* lutetium bismuth zirconium oxide Lu15Bi16ZrO48 (R3, no. 146), (01-12) surface: r²SCAN γ_surf 0.63 J/m^2
* barium copper silicide Ba2CuSi (Amm2, no. 38): r²SCAN magnetic moment per atom 0.00 μB/atom
* intermetallic Hf2Nb2Rh (I4/mmm, no. 139), single strontium impurity atom: GGA-PBEsol ΔH_sol(Sr on Hf site) 2.76 eV, solution energy of Sr on the Hf site at saturation 2.76 eV, ΔV per Sr-for-Hf substitution 9.6 Å^3
* silver mercury sulfide Ag12HgS6 (R-3, no. 148), (10-11) surface: the study of adsorption in HSE06+D4 (starting from r²SCAN's structures) ΔE_ads(CO) at the HSE06-D4 level -0.33 eV